When BaCu<sub>3</sub>Ga<sub>2</sub> (space group Cmcm, no. 63) is calculated with DFT (r2SCAN), the ΔH<sub>f</sub> is -0.25 eV/atom.
We ran DFT (r2SCAN) on SmAgSi (space group P-62m) and found that its ΔH<sub>f</sub> is -0.62 eV/atom.